First-principles data

bare (110) face of RuAl, surface Ru atom (bonded to 6 Al and 4 Ru, and to Cl of the adsorbate; level with the adsorbate-free surface's top heavy atom; one of 2 alike) beside reacted ClF3 (split into Cl (on Al and Ru), F (on Al and Ru) and 2 × F (on Al)), coverage 1.00 per nm² by r2SCAN ΔSCF on r2SCAN+rVV10 geometries (remark: its lab check passed, but had no case like this; other products may be lower) -> Ru 3d5/2 chemical shift referenced to the substrate's own Ru 3d5/2 line -0.13 eV, Ru 3d5/2 initial-state shift vs. the substrate line -0.04 eV, Ru 3d5/2 final-state shift vs. the substrate line -0.09 eV